First-principles data

compound	symmetry	case	method	highest long-lived on-site d-electron moment in the paramagnetic (PM) phase [Bohr magnetons]	largest instantaneous d-shell moment m_inst [Bohr magnetons]
Bi2O2Te	I4/mmm	Nb substituting for Bi, 1 in 10	PBEsol+DMFT	0.773	1.626